First-principles data

When Co3Cu3Sn2 (space group Pmm2, No. 25) is calculated with rSCAN, the net magnetic moment μ is 0.5 μ_B/atom. We ran DFT-r2SCAN on the (100) surface of MoSi2-type Hf2Cu (space group I4/mmm) (4.7 Å film) (remark: doubtful: it includes the strain energy of another functional's geometry) and found that its surface energy per unit area is 2.2 J m-2.